monoclinic Cu2MgGeTe3Se (space group Cm, monoclinic) by HSE (remark: doubtful) → electron effective mass m* 0.31 m₀
rhombohedral lead lanthanum tin oxide (PbLa2SnO6) (space group R3, rhombohedral) by r²SCAN → cell volume per atom 16.2 Å^3/atom
tetragonal calcium lead bismuth oxide (Ca2Pb3Bi2O2) (space group P-4m2, tetragonal) by r²SCAN → DOS within ~0.2 eV of E_F 0.042 states/eV per atom
trigonal NaCsPH (space group P3m1, trigonal) by SG4 (remark: without LO-TO splitting) → maximum zone-center phonon frequency (no LO-TO splitting) 2176 1/cm
tetragonal strontium calcium fluoride (SrCaF4) (space group I4_1/amd, tetragonal) by GGA-PBEsol → lowest zone-center optical phonon frequency (negative if imaginary) 107.6 1/cm
RbHS (space group Cmcm), +1% biaxial strain in the (001) plane by r2SCAN+D3(BJ) → strain energy per atom 0.361 meV per atom, mean in-plane normal stress in the tension-positive convention 0.226 GPa
tetragonal Cu2PS4 (space group I-42m, tetragonal), (001)-plane biaxial strain: +1.2% by HSE → cell volume per atom 20.2 Å^3/atom
trigonal niobium tungsten vanadium carbide (NbW3VC5) (space group P3m1, trigonal) by r²SCAN → volumetric mass density 12.05 g/cm^3, average nearest-neighbour interatomic distance 2.173 Å, unit-cell parameter a 2.927 Å, unit cell dimension c 14.04 Å, average distance from the V site to its 6 nearest neighbors 2.142 Å